Simulation summary

HISS run on a Ga vacancy near the interface of HfO2 on GaAs(110), 3.3 Å into the GaAs from interface 2, the lower (110) face of GaAs against HfO2, at a site bonded to 4 As (remark: one site in one model; the same calculation in HSE06 missed its lab check) finished: (-2/-3) charge transition level above the VBM of GaAs = 0.86 eV